DFT results

Compound	Symmetry	Case	Functional	Result	observed
Pu₂LaO₆	Immm	-	r2SCAN	V/N 13.5 Å³/atom	-
CrRu	P63/mmc	-	r2SCAN	net magnetic moment μ 0.00 μB per atom	-
NaSCN	Pnma	-	diffusion Monte Carlo on cohesion (with LDA's fixed nodes, against r2SCAN)	diffusion Monte Carlo correction to the cohesive energy -0.01 eV per atom	-
Sr4SeS3	C2/m	-	r2SCAN	mass density 3.84 g/cc; E_hull (compound itself excluded from the hull) 6 meV atom⁻¹; atomization energy per atom 4.76 eV per atom	-
Br₃Cl	Amm2	-	rev-vdW-DF2	heat of formation -0.08 eV per atom	-
LaAgO2	R-3m	(01-12) surface	r2SCAN	specific surface energy 0.57 J/m^2	-
Ni₄MgNdH₇	F4̄3m	-	r2SCAN	mass density 6.16 g/cc; E_hull (compound itself excluded from the hull) 101 meV atom⁻¹; N(EF) 0.31 per eV per atom	-
Cr₂Ag₂O₇	P1̄	-	the RPA on formation and cohesion (on r2SCAN's orbitals)	formation energy in the random phase approximation -1.24 eV per atom; E_coh (RPA) 3.96 eV per atom	formation enthalpy -1218 kJ/mol (298 K)